Simulation summary

r²SCAN+rVV10 predicts that ordered CrTeI0.5Cl0.5 (Pmm2) has a nearest-neighbour Cr–Cl distance of 2.43 angstrom, a nearest-neighbour Cr–I distance of 2.70 angstrom and a nearest-neighbour Cr–Te distance of 2.71 angstrom.
DFT (r2SCAN) gives Y8SiP3Se4 (R-3m) a 4d orbital population per Y atom (occupied states) of 2.0, a 3p orbital population per Si atom (occupied states) of 3.3, a DOS-weighted average of E − EF over occupied Si 3p states of -1.97 eV, a 3p orbital population per P atom (occupied states) of 4.0, a DOS-weighted average of E − EF over occupied P 3p states of -3.31 eV and a 4p orbital population per Se atom (occupied states) of 4.7.
r²SCAN+rVV10 predicts that RaICl (Pnma) has an electric field gradient Vzz at Cl of 0.85 ×10²¹ V/m², an asymmetry parameter of the electric field gradient at Cl of 0.01, a Cl quadrupolar coupling magnitude of 1.68 MHz and a frequency of the uppermost Cl NQR line of 0.842 MHz.
r²SCAN+U gives AgCuIrO4 (Imma) a site-projected magnetic moment of Ag of 0.10 Bohr magnetons, a site-projected magnetic moment of Cu of -0.54 Bohr magnetons and a site-projected magnetic moment of Ir of 0.68 Bohr magnetons.
r²SCAN+rVV10 gives Rb2RuCl5 (rubidium ruthenium chloride) (P4/mmm) a magnetic moment per atom of 0.00 μB per atom.
DFT (r2SCAN) gives ScZr2Ru3 (P4/mmm) an average volume per atom of 17.0 Å3/atom.
DFT (r2SCAN) gives Mg2Pd5GeSi2 (P4/mbm) an average net Bader charge per Mg atom of 1.64 e, an average net Bader charge per Pd atom of -0.86 e, an average net Bader charge per Ge atom of 0.14 e and an average net Bader charge per Si atom of 0.44 e.
DFT (r2SCAN) gives Sc3Ir4Zn (P4/mmm) an average net Bader charge per Sc atom of 1.63 e, an average net Bader charge per Ir atom of -1.35 e and an average net Bader charge per Zn atom of 0.53 e.
hybrid DFT (HSE06) gives LiEuGdTe3 (lithium europium gadolinium telluride) (C2/m) a calculated energy gap of 1.12 eV.
DFT (r2SCAN) gives La6Cu2Ag (Immm) an intraband plasma frequency of 1.83 eV, a root-mean-square Fermi velocity of 1.84 ×10⁵ m/s, a ρ0λ product of 29.8 ×10⁻¹⁶ Ω m², a minimum plasma energy ħω_p of 1.71 eV, a largest principal plasma frequency of 2.04 eV and a product of bulk resistivity and mean free path (ρ0λ) along the optimal axis of 24.2 ×10⁻¹⁶ Ω m².
r²SCAN + SOC gives Tl2Rh2SnO6 (thallium rhodium tin oxide) (C2/m) an energy separation of the spin-split valence bands of 0.00 meV, a linear-in-k valence-band spin-splitting parameter of 0.00 eV Å, a conduction band spin-splitting energy of 0.00 meV and a CB spin-splitting coefficient α of 0.00 eV Å.
r²SCAN shifted to the HSE06 gap predicts that LaGeO3Cl (C2/m) has a direct absorption edge (α = 1 μm⁻¹) of 6.07 eV, a calculated absorption threshold measured from the band-gap energy of 0.29 eV, a direct absorption edge (α = 10 μm⁻¹) of 6.39 eV, a direct absorption coefficient at 589 nm of 0.00 per μm and a η_max of an ideal 0.5 μm thick solar cell (direct transitions only) of 0.0 %.
DFT (r2SCAN) predicts that intermetallic Ca2Mg3In (R-3m) has a 5s orbital population per In atom (occupied states) of 1.7, a DOS-weighted average of E − EF over occupied In 5s states of -5.50 eV, a 5p orbital population per In atom (occupied states) of 3.7 and a DOS-weighted average of E − EF over occupied In 5p states of -2.03 eV.
hybrid DFT (HSE06) predicts that K3CoH6 (potassium cobalt hydride) (Pnma) has a calculated minimum direct band gap of 4.27 eV and a calculated electronic band gap Eg with SOC included of 4.23 eV.
r²SCAN+U gives Sr12Fe8O27 (strontium iron oxide) (P-1) a C44 of 73.3 GPa, a C55 of 73.6 GPa, a C66 of 92.0 GPa, a C14 of 0.0 GPa, a C15 of -0.2 GPa and a C16 of -0.7 GPa.
r²SCAN+U predicts that V3O(PO4)3 (P2_1/m) has a fully spin-polarised energy range at the top of the valence band of 1.66 eV and a width of the fully spin-polarized energy window above the CBM of 0.81 eV.
DFT (r2SCAN) gives NaPb2ScO6 (R3) a me* (DOS) of 0.43 mₑ, a NC (300 K) of 7e+18 per cm³, a gap to the next-higher conduction band of 3.00 eV, a hole mass of 6.0 mₑ, a density of states effective mass of holes of 16 mₑ and an effective density of states at the valence band edge at 300 K of 1.7e+21 per cm³.
DFT (r2SCAN) gives AgSbF6 (silver hexafluoroantimonate) (P-31c) an average atomic basin volume of silver from Bader analysis of 20.6 Å3, an average atomic basin volume of antimony from Bader analysis of 8.2 Å3 and an average atomic basin volume of fluorine from Bader analysis of 16.0 Å3.
r²SCAN+rVV10 gives BaAgTeSe3 (P2_1/m) an electronic density of states N(EF) with SO coupling of 0.21 per eV per atom.
DFT (r2SCAN) gives intermetallic MnPd9In2 (P4/mmm) a formation energy per atom of -0.43 eV atom⁻¹.
DFT (r2SCAN) predicts that intermetallic V4Mn3Ni (Pmmm) has a site-projected magnetic moment of Ni of 0.37 Bohr magnetons.
r²SCAN+rVV10 gives Li3NpPu2Te6 (lithium neptunium plutonium telluride) (C2/m) a me* (DOS) of 12 mₑ, a NC (300 K) of 1e+21 per cm³, an energy offset of the next same-spin conduction band of 0.00 eV, an E_CBM(opposite spin) − E_CBM of 0.94 eV, a hole mass of 0.67 mₑ and a density of states effective mass of holes of 0.51 mₑ.
r²SCAN+U gives TlBe2WF8 (R-3) a magnetization of 0.21 T.
r²SCAN+rVV10 gives GaGeS3 (C2/m) a modulus of rigidity of 15.8 GPa, a Young's modulus of 39.3 GPa, a Poisson's ratio ν of 0.25, a density of 3.65 g/cm3, an incompressibility K of 20.0 GPa and an AU of 3.8.